With OFR2, we obtain for a neutral Pd vacancy (site 4 of 5) in MgMnPd14 (P4/mmm) (32-atom cell, from the pure elements) (remark: doubtful: it includes the strain energy of another functional's geometry) a formation energy of 1.5 eV.

With AM05, we obtain for neutral antisite As on the Sb sublattice (site 2 of 2) in Al₄As₃Sb (P3m1) (64-atom cell, from the pure elements) (remark: doubtful: it includes the strain energy of another functional's geometry) a formation energy of -0.8 eV.

Calculations on a Ni-for-Co substitution (site 3 of 4) in CoPt (R3m) (6.25% Ni) with GGA-PBEsol yield an electronic DOS in a window of about ±0.4 eV centered on the Fermi energy of 1.131 states/eV per atom, a near-E_F spin polarization of -48.98 %, a M_tot per cell of 31.42 μ_B and a maximum local spin moment of 1.923 μ_B.

With r²SCAN, we obtain for BiNY₂ (P4/nmm) an electronic DOS in a window of about ±0.2 eV centered on the Fermi energy of 0.070 states/eV per atom.

With rev-vdW-DF2, we obtain for a neutral W-on-Mo antisite in W4Mo (I4/m) (25-atom cell) an electronic DOS in a window of about ±0.4 eV centered on the Fermi energy of 0.531 states/eV per atom.

Calculations on K2H6PbO6 (R-3) with PBEsol0 yield a calculated largest spacing between adjacent energy levels near the Fermi level of 4.658 eV and a calculated HOMO-LUMO energy gap ΔE_HL of 4.658 eV.

Calculations on HSe₂Ta (R3m) with HSE06+D3 yield an atomic volume of 17 Å^3/atom.

With rVV10, we obtain for Cu2RhI6 (R-3) an enthalpy of formation of -0.5 eV atom⁻¹.

With GGA-PBEsol, we obtain for the (101̄0) face of AlPt₅ (P6̄2m) (4.1 Å film) an electronic DOS in a window of about ±0.2 eV centered on the Fermi energy of 1.665 states/eV per atom.

With GGA-PBEsol, we obtain for N substituting for O in Ni3Sb4O6F6 (I-43m) (1 in 12) (remark: not the ground state; doubtful: the moment doesn't fit the electron count, so bands are partly filled on this k-mesh) a calculated HOMO-LUMO energy gap ΔE_HL of 0.000 eV.

With GGA-PBEsol, we obtain for the (0001) face of Fe₉Pd₂Pt (P3̄m1) (6.4 Å film) a net magnetization of 2.2 μB/atom.

Calculations on Pb5S3Se2 (I4/mmm) with r²SCAN+rVV10 yield an effective mass of electrons of 0.16 mₑ.